DFT results

According to PET-OMat-S+D3(BJ) (machine-learned potential), cubic Ca3BiCl3 (calcium bismuth chloride) (Pm-3m) has a formation enthalpy of -1.96 eV atom⁻¹.

At the DFT (LDA) level, MgSc2C2 (P-6m2) (+1% biaxial strain in the (0001) plane) shows a strain energy Es of 2.395 meV atom⁻¹ and a mean in-plane normal stress in the tension-positive convention of 2.527 GPa.

According to DFT-PBEsol, orthorhombic ordered Ga0.5Al0.5As (Ima2) (remark: doubtful: it includes the strain energy of another functional's geometry) has a formation enthalpy of -0.36 eV atom⁻¹.

At the GW (G0W0 from PBE) level, MgCdSn2O6 (R3) shows a calculated min. direct gap of 3.327 eV.